Calculations on UPt2Sn in P63/mmc with WC yield a DOS within ~0.2 eV of E_F of 1.566 states/eV per atom, a degree of spin polarisation around E_F of 42.85 % and a maximum site-projected spin moment of 1.152 Bohr magnetons.
Calculations on ZrTaN₃ in Pnma with DFT-PBEsol yield a ΔE_f of -1.40 eV/atom.
Calculations on a neutral H interstitial in Ca2AuO2Br in R-3m (24-atom cell, from the pure elements) with hybrid DFT (HSE06) (remark: doubtful: it includes the strain energy of another functional's geometry) yield a ΔE_f of 1.45 eV.
Calculations on a (001) film of HfVO₄ (thickness ≈ 10 Å, indexed as {110} in the underlying tetragonal cell) with DFT (LDA) yield a net spin moment of 0.17 μ_B/atom.
Calculations on Sc5Sb4Te in I4/mmm with DFT (r2SCAN) yield a volume of 25.5 Å3/atom.
Calculations on Na substituting for Ta in TaCr2 in Fd-3m (1 in 8) with MS-PBEl yield a substitution energy of 4.27 eV.
With DFT (r2SCAN), we obtain for NbPd₅Ag₂ in I4/mmm a DOS within ~0.4 eV of E_F of 0.441 states/eV per atom.
Calculations on an Ag atom occupying a Ni lattice site (12-fold site) in TiNi₅Si in P4/mmm (on 1 of 20 sublattice sites) with DFT (LDA) yield a DOS within ~0.4 eV of E_F of 0.575 states/eV per atom.
Calculations on a W atom occupying a Zn lattice site in ilmenite-type ZnSnO₃ in R3̄ (on 1 of 8 sublattice sites) with DFT (LDA) (remark: doubtful: it includes the strain energy of another functional's geometry) yield a substitution energy of 1.91 eV.
With MACE-MPA-0 (machine-learned potential), we obtain for ordered SrMg₀.₅Zn₀.₅ in P4/mmm a ΔE_f of -0.12 eV/atom.
Calculations on ZrV2Te6 in C2/m with rVV10 yield a softest optical mode frequency at q = 0 (negative if unstable) of 48.65 cm⁻¹.
Calculations on Pt substituting for Li in Na2Li2RuO4 in C2/m (1 in 6) with r²SCANh (remark: not the ground state; doubtful) yield a calculated maximum gap around the Fermi energy of 0.692 eV.
Calculations on Bi₂AsSe in R3̄m with hybrid DFT (HSE06) yield a DOS within ~0.2 eV of E_F of 0.480 states/eV per atom and a mean Fermi speed of 9.574 10⁵ m/s.
With rMGGAC, we obtain for a (100) film of LaRhPdSbAs (around 9 Å in thickness, indices relative to the ordered structure's axes, outermost Rh exchanged for Ir) a calculated band-gap energy of 0.00 eV.
With SCAN+rVV10, we obtain for Ge substituting for As in InAl2P2As in P63mc (1 in 8) (remark: doubtful: the moment doesn't fit the electron count, so bands are partly filled on this k-mesh) a total spin magnetic moment of the cell of 0.556 Bohr magnetons and a maximum site-projected spin moment of 0.133 Bohr magnetons.
Calculations on YSc2N3 in P4/nmm with MACE-MPA-0 (machine-learned potential) yield an elastic stiffness coefficient c44 of 153.7 GPa, a Poisson's ratio (Hill) of 0.185, a longitudinal sound speed in the polycrystalline material of 8.843 km/s, a transverse elastic wave velocity in the polycrystal of 5.498 km/s and a θ_D from elastic constants of 772.6 K.
With HISS, we obtain for V₅Cr₄Ni in P4/mmm a calculated band-gap energy of 0.00 eV.
With HSE12s, we obtain for Y₃PtPd₂In₃ in P6̄2m a DOS within ~0.2 eV of E_F of 0.640 states/eV per atom.
Calculations on a HfMoO₄(110) slab in I4₁/amd (7.0 Å thick) with DFT-PBEsol yield an ionization energy of 3.63 eV.
Calculations on S substituting for Br (site 1 of 2) in SbBrCl3 in P1 (1 in 6) with rVV10 yield a total spin magnetic moment of the cell of 1 Bohr magnetons and a maximum site-projected spin moment of 0.625 Bohr magnetons.
Calculations on a Cl atom occupying a P lattice site (6-fold site) in TiCo₆P₄ in P6̄m2 (on 1 of 12 sublattice sites) with HISS yield a DOS within ~0.4 eV of E_F of 0.296 states/eV per atom.
With TM, we obtain for neutral N at an interstitial site in TiTaAl₄ in I4̄m2 (simulation box of 24 atoms) a DOS within ~0.4 eV of E_F of 0.511 states/eV per atom.
With DFT (r2SCAN), we obtain for a neutral Al monovacancy in Ba₂Al in I4/mmm (27-atom simulation cell, Al-rich chemical potentials) (remark: doubtful) a ΔE_f of 0.43 eV.
Calculations on neutral C at an interstitial site in ScCu₂Zn₁₀ in P1̄ (26-site supercell, all Δμ = 0 relative to the elemental phases) with MACE-MPA-0 (machine-learned potential) yield a ΔE_f of 1.93 eV.
Calculations on a Mg₄MnPd₅(110) slab in P4/mmm (6.4 Å thick) with r²SCAN+rVV10 (remark: not the ground state) yield a surface formation energy of 1.52 J m⁻².
With DFT (LDA), we obtain for a SrMgSi(100) slab in Pnma (3.9 Å thick) a calculated band-gap energy of 0.00 eV.
With HISS, we obtain for a Cd atom occupying a Pd lattice site (next to 2 Pd and 8 Ti) in Ti₃Pd₅ in P4/mmm (on 1 of 20 sublattice sites) a DOS within ~0.4 eV of E_F of 0.420 states/eV per atom.
With DFT-PBEsol, we obtain for a La₅SiTe₄(100) slab in I4/m (10.0 Å thick) a workfunction of 2.88 eV.
With TM, we obtain for a KAgSe(100) slab in P4/nmm (17.8 Å thick) an ionization energy of 3.64 eV.
Calculations on a LaVOSe₂(010) slab in C2/m (7.8 Å thick) with hybrid DFT (HSE06) yield an ionization energy of 4.55 eV.
With DFT-PBEsol, we obtain for a Ba atom occupying a La lattice site in LaPd₄Se₂ in P4₂/mnm (on 1 of 4 sublattice sites) a substitution energy of 0.81 eV.
With rev-vdW-DF2, we obtain for an ordered Cd₀.₅Hg₀.₅Se(010) slab in Cm (8.7 Å thick) (remark: doubtful: it includes the strain energy of another functional's geometry) a surface formation energy of 0.33 J m⁻².